First-principles data

Crystal  System  Method  Remark  Result
interstitial C near the interface of SiO2 on 4H-SiC(11-20)  4.7 Å into the amorphous SiO2 from interface 1, bonded to 2 O + 1 Si at charge +2, bonded to 1 O + 2 Si at charge -2  TASK  one site in one model; includes a wider rearrangement of the stack; not converged with the cell's size; the same calculation in HSE06 missed its lab check  effective correlation energy U_eff at charge state -1 0.22 eV
N on O's site in amorphous InGaZnO4  at an O site originally bonded to Ga at 1.92 Å, Zn at 1.94 Å, Zn at 1.99 Å, Zn at 2.06 Å  HSE06 (relaxed in HSE06)  a learned potential made the glass; not checked against measurements, and a related check on crystals missed; one site in one model  effective correlation energy U -0.31 eV
N on O's site in amorphous In-Ga-Zn oxide (In:Ga:Zn = 2:1:1)  at an O site originally bonded to Zn at 1.98 Å, In at 2.07 Å, In at 2.15 Å, In at 2.28 Å  DD-PBE0  a learned potential made the glass; not checked against measurements, and a related check on crystals missed; a single hole may be bound too weakly; one site in one model  effective correlation energy U -0.94 eV
N dopant at the O site of amorphous Ga-Zn-O with cation ratio Ga:Zn = 5:1  O site, first coordination shell in the undefected structure: 3 Ga at 1.86, 1.89, 1.98 Å  HISS  a learned potential made the glass; not checked against measurements, and a related check on crystals missed; a single hole may be bound too weakly; one site in one model; may include the glass's own relaxation  effective correlation energy U 0.71 eV
single N-for-O substitution in an amorphous oxide with cation composition In:Ga:Zn = 2:3:1  O site originally coordinated by two Ga at 1.83 and 1.87 Å and one In at 2.16 Å  r²SCAN  a learned potential made the glass; not checked against measurements, and a related check on crystals missed; a single hole may be bound too weakly; one site in one model  effective correlation energy U 0.09 eV
O vacancy near the interface of a SiO2 layer on top of Si3N4  a-SiO2 side, 4.1 Å from interface 2, site with 2 Si nearest neighbors  HISS  one site in one model; includes a wider rearrangement of the stack; not converged with the cell's size; the same calculation in HSE06 missed its lab check  effective correlation energy U_eff at charge state -1 0.70 eV
oxygen interstitial (O_i) in a-In-Ga-Zn-O with In:Ga:Zn = 5:1:6  at a site where it rests at charge 0 as a peroxide ion, with O bonded to In at 2.20 Å, In at 2.28 Å, In at 2.55 Å, and O bonded to In at 2.23 Å, In at 2.28 Å, Zn at 2.40 Å  HSE06 (relaxed in HSE06)  a learned potential made the glass; not checked against measurements, and a related check on crystals missed; one site in one model; includes a lasting rearrangement of the glass  effective correlation energy U -1.37 eV
N on O's site in amorphous In-Ga-Zn oxide (In:Ga:Zn = 1:4:1)  at an O site originally bonded to Ga at 1.81 Å, Ga at 1.87 Å, Zn at 1.94 Å  DD-PBE0  a learned potential made the glass; not checked against measurements, and a related check on crystals missed; a single hole may be bound too weakly; one site in one model  effective correlation energy U 0.19 eV
V_O defect in the interface region of a-HfO2 on a-In3GaZn2O8  0.7 Å from interface 2 in a-In3GaZn2O8, coordinated by 1 Hf and 3 In  r²SCAN  one site in one model; not converged with the cell's size; a lower structure may be missing; the same calculation in HSE06 missed its lab check  effective correlation energy U_eff at charge state +1 -0.76 eV
interstitial O2 in amorphous InGaZnO_x (In:Ga:Zn = 3:2:1)  located by a void, where at net charge 0 it sits as triplet molecular O2, one end forming a 2.36 Å Zn–O bond and the other O free of metal bonds  HISS  a learned potential made the glass; not checked against measurements, and a related check on crystals missed; one site in one model  effective correlation energy U 0.17 eV
an O vacancy near the interface of amorphous HfO2 on amorphous SiO2  3.1 Å into the amorphous SiO2 from interface 1, at a site bonded to 2 Si  HSE06  one site in one model; this method missed its lab check  effective correlation energy U_eff at charge state +1 -0.89 eV; effective correlation energy U_eff at charge state 0 2.67 eV; effective correlation energy U_eff at charge state -1 0.51 eV
oxygen interstitial (O_i) in a-In-Ga-Zn-O with In:Ga:Zn = 2:1:3  at a site where it rests at charge 0 as a peroxide ion, with O bonded to Zn at 1.99 Å, Zn at 2.01 Å, Zn at 2.41 Å, and O bonded to Zn at 2.05 Å, Zn at 2.18 Å, In at 2.27 Å  HSE06  a learned potential made the glass; not checked against measurements, and a related check on crystals missed; a single hole may be bound too weakly; one site in one model; includes a lasting rearrangement of the glass  effective correlation energy U -0.54 eV
O vacancy in the near-interface region of SiO2 on strained Si0.5Ge0.5(001) (matched to Si)  a-SiO2 side, 0.7 Å from interface 2, site with 2 Si nearest neighbors  HSE06  one site in one model; includes a wider rearrangement of the stack; the carrier is trapped on other atoms nearby; not converged with the cell's size; this method missed its lab check  effective correlation energy U_eff at charge state -1 -1.20 eV
N dopant at the O site of amorphous In-Ga-O with cation ratio In:Ga = 1:1  O site originally coordinated by two Ga at 1.90 and 1.92 Å and one In at 2.24 Å  HSE06 (relaxed in HSE06)  a learned potential made the glass; not checked against measurements, and a related check on crystals missed; one site in one model; may include the glass's own relaxation; includes a lasting rearrangement of the glass  effective correlation energy U -0.39 eV
interstitial H near the interface of amorphous SiO2 on amorphous InGaZnO4 (model 2)  0.9 Å into the amorphous SiO2 from interface 2, bonded to 1 O at charge +1, bonded to 1 Zn at charge -1  TASK  one site in one model; its depth differs with its charge; the same calculation in HSE06 missed its lab check  effective correlation energy U_eff at charge state 0 -3.78 eV
As DB (backed by 2 Ga) near the Al2O3/GaAs(001) interface (As-terminated GaAs)  0.7 Å inside the GaAs from interface 1, where its top As-terminated (001) surface meets Al2O3  TASK  one site in one model; the same calculation in HSE06 failed its lab check on Si and SiC  effective correlation energy U_eff at charge state 0 -0.42 eV
interstitial H defect in the near-interface region of model 3 of the SiO2/Si(001) stack  5.6 Å deep in the amorphous SiO2 measured from interface #1, number of bonds: 1 to O for charge +1 e, 1 to Si for charge -1 e  HISS  one site in one model; a lower state of another sort isn't counted; its depth differs with its charge; the same calculation in HSE06 missed its lab check  effective correlation energy U_eff at charge state 0 -1.05 eV
molecular O2 interstitial defect in amorphous InGaO (In/Ga = 1/2)  site by a void, relaxed structure for q = 0: triplet O2, zero metal coordination on each O  HSE06 (relaxed in HSE06)  a learned potential made the glass; not checked against measurements, and a related check on crystals missed; one site in one model  effective correlation energy U 0.84 eV
interstitial O in non-crystalline In-Ga oxide of metal ratio In:Ga = 1:5  at the position where it settles into a peroxide moiety at charge 0, one O bridging Ga atoms at 1.93 and 2.01 Å, the other bridging Ga atoms at 1.94 and 2.18 Å  DD-PBE0  a learned potential made the glass; not checked against measurements, and a related check on crystals missed; a single hole may be bound too weakly; one site in one model  effective correlation energy U -0.99 eV